Simulation summary

LuCuSi [No. 194] was studied in r²SCAN, where its ΔH$_{f}$ equals -0.7 eV per atom.
Within r²SCAN+U, Ruddlesden-Popper SrNdCoO$_{4}$ [No. 107] is found to have a ΔH$_{f}$ of -2.7 eV per atom.
Y$_{4}$Se$_{3}$S [No. 166] was studied in r²SCAN, where its net magnetization equals 0.0 μB per atom.
NaAg15Ga16Se24S8 [P1] was studied in HSE, where its theoretical SOC-corrected band gap equals 1.62 eV, its calculated density equals 5.23 g/cc and its formation energy with respect to competing phases equals 6 meV atom⁻¹.
Sc$_{6}$Pd$_{7}$Al$_{16}$ [No. 225] was studied in r²SCAN, where its elastic shear modulus equals 69 GPa and its Young modulus equals 175 GPa.
Within GGA-PBEsol, Hf$_{6}$CoGa$_{2}$ [No. 189] is found to have an elastic shear modulus of 64 GPa and a Young modulus of 165 GPa.
Within r²SCAN, the (10$\bar{1}$0) surface plane of HfRh$_{6}$SiP$_{3}$ [No. 174] is found to have a surface energy of 1.6 J/m2.
Within r²SCAN, the (111) surface plane of Y$_{5}$Ge$_{6}$ [No. 65] is found to have a surface energy of 0.9 J/m2.
Au$_{2}$InGa [No. 11] was studied in r²SCAN+rVV10, where its bulk elastic modulus equals 95 GPa.
Cd$_{5}$Sn [No. 187] was studied in r²SCAN+rVV10, where its calculated density equals 8.49 g/cc, its formation energy with respect to competing phases equals 72 meV atom⁻¹, its cohesive energy equals 1.61 eV per atom and its N(E$_{F}$) equals 0.29 per eV per atom.
CaPd2P2 [I4/mmm] was studied in r²SCAN+rVV10, where its bulk elastic modulus equals 127 GPa.
The Pt$_{\mathrm{i}}$ defect in ZnInAsSe [No. 160] was studied in the study of a defect (r²SCAN+rVV10, against HSE06's band edges), where its defect formation enthalpy at mid-gap E$_{F}$ under the growth conditions most favourable to the defect equals 2.58 eV and its interstitial formation energy at mid-gap (elemental reference) equals 1.52 eV.
Within r²SCAN+rVV10, Sr$_{3}$(BO$_{3}$)As [No. 194] is found to have a bulk elastic modulus of 61 GPa.
Within r²SCAN+rVV10, the (101) surface plane of LaSb [No. 123] is found to have a surface energy of 0.8 J/m2.
Sc2ZrOs2Cd [P-3m1] was studied in r²SCAN, where its ΔH$_{f}$ equals -0.4 eV per atom.
In11CrMo12O48 [Cmmm] was studied in r²SCAN+U, where its cell volume per atom equals 12 Å^3/atom.
Within r²SCAN+rVV10, the (110) surface plane of Cu$_{2}$ZnIn$_{2}$S$_{5}$ [No. 122] is found to have a surface energy of 0.7 J/m2.
Within r²SCAN, the (001) surface plane of Pt$_{7}$SnSi$_{2}$ [No. 139] is found to have an E$_{vac}$ − E$_{F}$ of 4.7 eV.
Within r²SCAN, the (131) surface plane of Y$_{2}$Pt$_{4}$Ga$_{3}$ [No. 64] is found to have an E$_{vac}$ − E$_{F}$ of 4.3 eV.
The (100) surface plane of Sr$_{2}$Pt(OH)$_{8}$ [No. 14] was studied in HSE06, as a correction to r²SCAN, where its E$_{vac}$ − E$_{C}$ (HSE06) equals 1.48 eV and its HSE06 ionization potential of the most stable surface equals 6.16 eV.
Within r²SCAN+rVV10, the (100) surface of La5RhBi2 [Pnma] is found to have a surface energy of 0.9 J/m2.
The (211) surface plane of Ta$_{3}$Al [No. 223] was studied in r²SCAN+rVV10, where its surface energy equals 2.5 J/m2.
CaPbSe2 [R-3m] was studied in r²SCAN+rVV10, where its ΔH$_{f}$ equals -1.5 eV per atom.
Within r²SCAN, the (310) surface plane of CaLa$_{8}$Ir$_{4}$ [No. 87] is found to have an E$_{vac}$ − E$_{F}$ of 2.5 eV.